Computed values

DFT (LDA) run on Mg3S2Se(010) slab [Cc, No. 9], thickness t = 6.1 Å finished: E_vac − E_CBM = 3.50 eV
WC run on Zn2AlNO2(100) slab [Cmc21, No. 36], thickness t = 14.2 Å finished: E_vac − E_CBM = 3.80 eV
hybrid DFT (HSE06) run on KNaGe2As2(11-20) slab [P3m1, No. 156], thickness t = 3.8 Å finished: E_vac − E_CBM = 2.05 eV
hybrid DFT (HSE06) run on Fr2MgF4 [I4/mmm], (100) surface, 8.4 Å film finished: E_vac − E_CBM = 1.03 eV
MS-PBEl run on magnesium lead sulfide (Mg2PbS3), (11-20)-oriented slab, ~8 Å thick, indexed on the ordered crystal's axes, outermost Pb replaced by Hg finished: E_vac − E_CBM = 4.75 eV
DFT (r2SCAN) run on lithium calcium iodide (Li2CaI4) [C2/m, No. 12], (110)-oriented surface, thickness t = 13.0 Å finished: E_vac − E_CBM = 2.42 eV
DFT (r2SCAN) run on stannite CuZn2InS4(100) slab [I-42m, No. 121], thickness t = 10.8 Å finished: E_vac − E_CBM = 3.55 eV
DFT (r2SCAN) run on Mg2Pb3S4Se(11-20) slab [R-3m, No. 166], thickness t = 4.0 Å finished: E_vac − E_CBM = 2.73 eV
rVV10 run on lead tin selenide (PbSnSe2) [P4/nmm, No. 129], (101)-oriented surface, thickness t = 8.0 Å finished: E_vac − E_CBM = 3.75 eV
DFT (LDA) run on CdZn3Se3Te [P3m1], (11-20) surface, 10.3 Å film finished: E_vac − E_CBM = 4.15 eV
hybrid DFT (HSE06) run on BaMnP2Se8(11-20) slab [P-3, No. 147], thickness t = 9.1 Å (remark: doubtful) finished: E_vac − E_CBM = 5.36 eV
HSE06+D3 run on magnesium lead iodide (MgPb2I6) [C2/m, No. 12], 2D slab, 3L finished: E_vac − E_CBM = 3.39 eV